Simulation summary

Calculations on ordered ZrMo0.5W0.5Ge2Si2 [Pmm2, no. 25] (1 + 1 superlattice) with r²SCAN yield a formation energy of -0.18 eV per atom.
With GGA-PBEsol, we obtain for MnPtPdNi [Pmmm, no. 47] a formation energy of -0.20 eV per atom.
With r²SCAN, we obtain for WGeSi [Cmcm, no. 63] (remark: doubtful: it includes the strain energy of another functional's geometry) a formation energy of -0.07 eV per atom.
With SCAN, we obtain for NiCuAl [I4mm, no. 107] (remark: doubtful: it includes the strain energy of another functional's geometry) a formation energy of -0.41 eV per atom.
With WC, we obtain for infinite-layer CaCoO2 [P4/mmm, no. 123] (remark: doubtful: it includes the strain energy of another functional's geometry) a formation energy of -1.94 eV per atom.
Calculations on ordered Sn0.5Ge0.5SSe [P3m1, no. 156] (2 + 2 superlattice) with PET-MAD-S 1.6+D3(BJ) (machine-learned potential) yield a formation energy of -0.36 eV per atom.
Calculations on Mg2RbAgF6 [P4/mmm, no. 123] (2 + 2 superlattice) with GGA-PBE yield a formation energy of -2.87 eV per atom.
With vdW-DF-cx, we obtain for a sheet of TiS2 a formation energy of -1.46 eV per atom.
Calculations on Cu3Te2 [P4mm, no. 99] with PET-OMat-S (machine-learned potential) yield a formation energy of -0.05 eV per atom.
Calculations on a sheet of AsSbSe2Te with vdW-DF-cx (remark: doubtful: it includes the strain energy of another functional's geometry) yield a formation energy of -0.05 eV per atom.
With r2SCAN+D3(BJ), we obtain for ordered Al0.5In0.5BSb2 [P-4m2, no. 115] (1 + 1 superlattice) (remark: doubtful: it includes the strain energy of another functional's geometry) a formation energy of 0.27 eV per atom.
Calculations on a sheet of ordered In0.5Ga0.5S0.5Se0.5 with LDA (remark: doubtful: it includes the strain energy of another functional's geometry) yield a formation energy of -0.53 eV per atom.
Calculations on AlInPBr [Pm, no. 6] (4 + 4 superlattice) with PBE+D3 (remark: doubtful: it includes the strain energy of another functional's geometry) yield a formation energy of -0.33 eV per atom.
With PET-OMAD-S (machine-learned potential), we obtain for Ta2PSbS2 [Cm, no. 8] a formation energy of -0.72 eV per atom.
Calculations on MnFe6Co [Amm2, no. 38] with GGA-PBEsol yield a formation energy of 0.03 eV per atom.
With LDA, we obtain for Ga2NAs [P3m1, no. 156] a formation energy of -0.26 eV per atom.
With GGA-PBEsol, we obtain for InGaAsBi [Pmm2, no. 25] a formation energy of -0.05 eV per atom.
Calculations on ZrNbCN [P4/nmm, no. 129] (2 + 2 superlattice) with GGA-PBEsol yield a formation energy of -1.29 eV per atom.
With rev-vdW-DF2, we obtain for PdCl2 [C2/c, no. 15] a formation energy of -0.57 eV per atom. In the lab, PdCl2 (phase not stated) shows a formation enthalpy of -41 kcal/mol (298 K).
With GGA-PBE, we obtain for NbMoCr2Al2C2 [P3m1, no. 156] (1 + 1 superlattice) (remark: doubtful: it includes the strain energy of another functional's geometry) a formation energy of -0.21 eV per atom.
With r²SCAN, we obtain for ordered Cd0.5Zn0.5Se0.5Te0.5 [R3m, no. 160] (remark: doubtful: it includes the strain energy of another functional's geometry) a formation energy of -0.67 eV per atom.
Calculations on FePdNi2 [P4/mmm, no. 123] with MACE-MPA-0 (machine-learned potential) yield a formation energy of -0.05 eV per atom.
With r²SCAN, we obtain for Cu4CoNiSn2 [Amm2, no. 38] (1 + 1 superlattice) (remark: doubtful: it includes the strain energy of another functional's geometry) a formation energy of 0.06 eV per atom.
With GGA-PBE, we obtain for ordered MgCu2Sn0.5Si0.5 [P-3m1, no. 164] (2 + 2 superlattice) a formation energy of -0.05 eV per atom.